GGA-PBEsol gives Zn-site In (site 3 of 3) in Ga3Zn4CuLa2 (C222, #21) (on 1 of 12 sublattice sites) (remark: doubtful) a substitutional energy of -0.13 eV.
optB88-vdW gives Ta-site Bi in Ta2Ca2O7 (Fd-3m, #227) (on 1 of 8 sublattice sites) (remark: doubtful: it includes the strain energy of another functional's geometry) a substitutional energy of 8.04 eV.